Computed values

- (100)-oriented Si slab with a 2×1 reconstruction and every dimer atom singly terminated by Br, one impact of a neutral 25 eV Cl atom, at normal incidence onto a 0 K slab, aimed 0.1 Å from the highest Si, flight line 0.77 Å from Br (height 2.1 Å above the top) and 0.10 Å from Si (at the top): r2SCAN+rVV10 on r2SCAN geometries (remark: not checked against measurements; one trajectory, not a mean) lasting energy change (of the relaxed slab and whatever left it, at rest, over the untouched slab and the free projectile) 3.69 eV